First-principles data

HSE06 run on NbV₆Mo₂, (001) slab, ~9 Å thick, indexed on the ordered crystal's axes finished: calculated band gap = 0.0 eV
HISS run on GeO in No. 31, two-dimensional (2D) nanosheet, 2-layer slab finished: calculated band gap = 3.1 eV
MS-PBEl run on ScZr₂P in No. 63 (remark: doubtful: it includes the strain energy of another functional's geometry) finished: E_form = -0.8 eV/atom
PBEsol run on LaTiGe(1 0 0) in No. 129, thickness t = 6.2 Å finished: D(E) averaged from about 0.2 eV below to about 0.2 eV above EF = 1.220 states/eV per atom, spin polarization near the Fermi level = -10.92 %, maximum site-projected spin moment = 0.309 μB